Simulation summary

## clean Si(001)-(2×1) surface, gain peak (mostly the symmetric B-H stretch of BH2 bonded to two Ge) in the infrared difference spectrum (after less before, reacting groups only, field normal to the surface, 20 cm-1 line width) of the step BH3(g) → BH2* + H* (at the two atoms of one dimer (bare Ge and bare Ge)), computational cell 2.4 nm² in area
r2SCAN+rVV10 results
remark: the product may have lower forms
harm. freq.: 2514 cm-1